1. gaseous VI2, name: vanadium diiodide: ωB97M-V//ωB97X-D3(BJ) (remark: not checked against measurements; spin-contaminated) first vertical ionization energy 9.14 eV
2. gaseous GeBrI2, name: bromodiiodogermyl radical: PBE0-D3(BJ)//ωB97X-D3(BJ) (remark: not checked against measurements) first vertical ionization energy 8.47 eV, adiabatic IE 7.78 eV, adiabatic electron affinity (EA_a) 3.69 eV